Simulation summary

With r2SCAN+rVV10 with independent particles and HSE06's gap, where absorption reaches 1 per μm, we obtain for P4S3 in R3m (remark: by direct transitions alone, 0.52 eV above the indirect gap) a threshold energy hν for an absorption coefficient of 1 per micron of 3.72 eV.